Mg6LaCu2 [P4/mmm], Cd substituting for Mg (site 2 of 3), 1 in 24 by r²SCAN+SOC (remark: doubtful: it includes the strain energy of another functional's geometry) → energy of substitution -0.3 eV
In3AlAs4 [Pm], Ge substituting for Al (site 1 of 2), 1 in 4 by HSE06 → computed energy gap between occupied and unoccupied states 0.000 eV
cubic MnAl (manganese aluminum) [Pm3̄m, no. 221] by PBEsol+DMFT → largest lasting magnetic moment of any d shell in the paramagnetic regime 1.961 μ_B, max. d-shell μ_inst 2.568 μ_B, ratio of the quasiparticle effective mass to the band mass 4.283
trigonal C2 Hf2 N1 Ta1 [P3m1, no. 156], (112̄0) surface, thickness t = 6.4 Å by optB88-vdW → near-Fermi-level density of states (DOS, window half-width ≈ 0.2 eV) 0.444 states/eV per atom